interstitial O near the interface of SiO2 on Si(111), 6.2 Å into the amorphous SiO2 from interface 1, bonded to 2 Si at charge 0, bonded to 2 Si at charge -2
functional: TASK
remark: one site in one model; shallow levels aren't counted; includes a wider rearrangement of the stack; its depth differs with its charge
thermodynamically stable charge state across the entire band gap of Si: -2 e